DFT results

When BaCa2Zn4 (space group Immm) is calculated with r²SCAN, the elastic constant (C44) is 15.4 GPa, the elastic constant (C55) is 19.4 GPa and the elastic constant (C66) is 13.0 GPa. We ran r²SCAN on NbCrFe (space group Imma) and found that its elastic constant (C11) is 295 GPa, its elastic constant (C12) is 131 GPa, its elastic constant (C13) is 148 GPa, its elastic constant (C22) is 304 GPa, its elastic constant (C23) is 129 GPa and its elastic constant (C33) is 288 GPa. When Ti2GeSi3 (space group C2221) is calculated with r²SCAN, the elastic constant (C44) is 76.4 GPa, the elastic constant (C55) is 107 GPa and the elastic constant (C66) is 114 GPa. We ran r²SCAN on Ti3VZn2 (space group P4/mmm) and found that its elastic constant (C11) is 144 GPa, its elastic constant (C12) is 110 GPa, its elastic constant (C13) is 103 GPa, its elastic constant (C33) is 158 GPa, its elastic constant (C44) is 96.3 GPa and its elastic constant (C66) is 83.1 GPa.